Computed values

| Formula | Case | Theory | Remark | Mean Ir-Ir bond length between added atoms and the substrate [Å] | Mean Ir-O bond length between added atoms and the substrate [Å] |
|---|---|---|---|---|---|
| fcc Ir(111) under a thin melt-quenched IrO2 layer | layer of 41 atoms per nm², mean of 2 samples, 102 Å² surface cell | r2SCAN | a learned potential made the layer | 2.96 | 2.05 |